Simulation summary

## N32 Si15 V1 (R-3)
r²SCAN results
ρ_calc: 4.30 g cm⁻³
formation energy ΔEcp relative to the most competing phases: 415 meV per atom
E_coh: 5.33 eV per atom

## rhombohedral WS2
r2SCAN+D4 results
ρ_calc: 7.53 g cm⁻³
formation energy ΔEcp relative to the most competing phases: -920 meV per atom
experimental value: density = 7.73 g/cm³ (3R)

## Bi3 In1 S6 (R3m)
optB86b-vdW results
ρ_calc: 6.17 g cm⁻³
formation energy ΔEcp relative to the most competing phases: 28 meV per atom

## Ga3 Re1 (P42/mnm)
r2SCAN+rVV10 results
ρ_calc: 9.00 g cm⁻³
formation energy ΔEcp relative to the most competing phases: 45 meV per atom
E_coh: 4.35 eV per atom
electronic density of states at the Fermi level N(EF): 0.52 per eV per atom

## Cr1 H1 O4 Ti1 (Pmc21)
r2SCAN+U results
ρ_calc: 4.04 g cm⁻³
formation energy ΔEcp relative to the most competing phases: 15 meV per atom

## Ba6Au3Sb (Amm2)
r²SCAN results
ρ_calc: 6.60 g cm⁻³
formation energy ΔEcp relative to the most competing phases: 63 meV per atom
E_coh: 3.27 eV per atom
electronic density of states at the Fermi level N(EF): 0.82 per eV per atom

## Cd2 In1 Sc3 (P-3m1)
r2SCAN+rVV10 results
ρ_calc: 6.04 g cm⁻³
formation energy ΔEcp relative to the most competing phases: -1 meV per atom
E_coh: 3.41 eV per atom
electronic density of states at the Fermi level N(EF): 0.71 per eV per atom

## Lu2Cu2In (P4/mbm)
r²SCAN results
ρ_calc: 9.94 g cm⁻³
formation energy ΔEcp relative to the most competing phases: -40 meV per atom
E_coh: 4.18 eV per atom
electronic density of states at the Fermi level N(EF): 0.68 per eV per atom

## C2 Sm2 Te1 (C2/c)
r²SCAN results
ρ_calc: 6.99 g cm⁻³
formation energy ΔEcp relative to the most competing phases: -59 meV per atom
electronic density of states at the Fermi level N(EF): 0.22 per eV per atom

## Al1 Ga1 Se4 Sr1 (P4/nbm)
r²SCAN results
ρ_calc: 4.38 g cm⁻³
formation energy ΔEcp relative to the most competing phases: 8 meV per atom
E_coh: 3.97 eV per atom

## Zr6Ga2C (P21/c)
r²SCAN results
ρ_calc: 6.50 g cm⁻³
formation energy ΔEcp relative to the most competing phases: 98 meV per atom
E_coh: 5.78 eV per atom
electronic density of states at the Fermi level N(EF): 0.79 per eV per atom

## Au2 Cd4 K1 (P42/mnm)
GGA-PBEsol results
ρ_calc: 9.18 g cm⁻³
electronic density of states at the Fermi level N(EF): 0.28 per eV per atom